First-principles data

Crystal	Space group	System	Functional	Remark	Result
wurtzite aluminum nitride	-	Si_{Al}–Ca_{Al}, charge +1, spin 1/2, about C1 symmetry, nucleus: N with 4 Al at 1.86 to 1.91 Å, 2.79 Å from the atom with the most spin	PBEsol on HSE06 geometries	-	isotropic ¹⁴N hfcc 1.92 MHz; dipolar hyperfine coupling T of ¹⁴N (A∥ = A_iso + 2T) 4.07 MHz; e²Qq/h (¹⁴N) -0.14 MHz; ∫(ρ↑ − ρ↓) dV over the atom's Voronoi cell 0.076 electrons
c-boron nitride	-	H_{i}–Si_{B}, charge +1, spin 1/2, about C3v symmetry, nucleus: N with 3 B at 1.57 Å and 1 Si at 1.70 Å, 3.32 Å from the atom with the most spin	r²SCAN on HSE06 geometries	this charge is never the stable one; in a test radical the isotropic part was over 25% off the all-electron value	isotropic ¹⁴N hfcc 5.04 MHz; dipolar hyperfine coupling T of ¹⁴N (A∥ = A_iso + 2T) 0.38 MHz
wurtzite gallium nitride	P63mc, #186	V_{N}–O_{N}, charge +1, spin 1/2, about Cs symmetry, nucleus: N with 4 Ga at 1.94 to 1.97 Å, 1.96 Å from the atom with the most spin, mean of 2 alike	r²SCAN on HSE06 geometries	in a test radical the isotropic part was over 25% off the all-electron value	isotropic ¹⁴N hfcc 8.89 MHz; dipolar hyperfine coupling T of ¹⁴N (A∥ = A_iso + 2T) 1.16 MHz